Computed values

[PBEsol] Al diffusion along the Σ3 (111)[1-10] symmetric tilt grain boundary in fcc Cu (remark: the same calculation in r2SCAN missed its lab check): segregation energy relative to the most stable site in bulk Cu (negative = favourable) = 0.00 eV